formula	symmetry	case	method	lowest optical phonon at the zone centre (negative if imaginary) [cm⁻¹]
wurtzite InN	-	+1.5% biaxial strain in the (10-10) plane	PBE+D3(BJ)	80.80
AlScY2O6	P-6m2, No. 187	-	SevenNet-l3i5 (machine-learned potential)	98.96